crystal & space group & theory & calculated bandgap [eV] & lab value \\
\hline
Ag$_2$BaS$_2$ & P$\bar{3}$m1, #164 & HSE06 & 2.0 & - \\
MnTe & F$\bar{4}$3m, #216 & HSE06 & 2.8 & MnTe (zincblende, F-43m): band gap = 3.2 eV (film, s-p bandgap, MBE epilayer, optical reflectance) \\